1. La2ZnAl3 [R-3m]: PBEsol frequency of the lowest Γ-point optical mode (negative values denote imaginary frequencies) 98.88 cm⁻¹